Computed values

Calculations on Ca2Br7Cl in P1 with rVV10 (remark: doubtful: it includes the strain energy of another functional's geometry) yield an alloy formation enthalpy from the P-1 parent compounds CaCl4 and CaBr4 of 24.20 meV atom⁻¹.